Within PBEsol, a neutral V_Ta center (6-fold site) in Ta₃InB₂ (P6₃/mmc, no. 194) (simulation box of 36 atoms) is found to have a near-Fermi-level density of states (DOS, window half-width ≈ 0.4 eV) of 0.369 states/eV per atom.